r2SCAN+SOC run on Pt₃Cd (#221), +1.6% biaxial strain in the (001) plane finished: N(E) within ~0.2 eV of E_F = 0.883 states/eV per atom, average v_F = 3.848 10⁵ m/s, energy relative to the unstrained structure = 4.496 meV/atom, average in-plane stress (σ_xx + σ_yy)/2 (tensile > 0) = 2.619 GPa
vdW-DF3-opt1 run on Ba₂Sr₂CuPdO₄Se₂ (#119) (remark: doubtful: the cell and its end members may not have kept one structure) finished: mixing energy relative to BaSrCuO₂Se and BaSrPdO₂Se in the I4/mmm structure = -1.560 meV/atom
DFT (r2SCAN) run on V₃FeO₆ (#146) finished: magnetic moment per atom = 0.93 Bohr magnetons per atom
OFR2 run on InGa3AsSb3 (Cm) finished: mean atomic volume = 22.7 Å^3/atom
AM05 run on Ge₂Si₃ (#194) finished: mean atomic volume = 17.8 Å^3/atom
PET-OMat-S (machine-learned potential) run on PdPtTe2 (Pmmm) finished: min. optical phonon freq. at Γ (imag. as negative) = 75.77 cm-1
r2SCAN+D4 run on LaLuCu₂O₂Se₂ (#99), -2.4% uniaxial strain along [100], other dimensions held (remark: without LO-TO splitting) finished: highest phonon wavenumber at q = 0 (without LO–TO splitting) = 519 cm-1
rVV10 run on Be2Br3I (Cm) (remark: without LO-TO splitting) finished: highest phonon wavenumber at q = 0 (without LO–TO splitting) = 543 cm-1
DFT (PBEsol) run on VCo (#11) finished: mean atomic volume = 11.3 Å^3/atom
hybrid DFT (HSE06) run on Rb6OTe2 (Fm-3m) finished: ΔH_f = -1.05 eV/atom
DFT (PBEsol) run on SrPbV₂O₈ (#147) (remark: without LO-TO splitting) finished: highest phonon wavenumber at q = 0 (without LO–TO splitting) = 975 cm-1
DFT (PBEsol) run on Sr₂AgAuO₄ (#12) (remark: doubtful) finished: ε_s = 18.0
hybrid DFT (HSE06) run on Li5PS (P4/mmm), +0.8% uniaxial strain along [001] finished: calculated bandgap energy = 2.07 eV
MS0 run on POFCl₂ (#14), at 4 GPa finished: calculated lowest direct band-gap energy E_dir = 6.337 eV
PET-MAD-S 1.6 (machine-learned potential) run on Ag₂ZnSnS₄ (#7), +0.75% biaxial strain in the (001) plane finished: mean atomic volume = 23.2 Å^3/atom
OFR2 run on Sr₂IrGe (#160) finished: N(E) within ~0.2 eV of E_F = 0.858 states/eV per atom, average v_F = 3.684 10⁵ m/s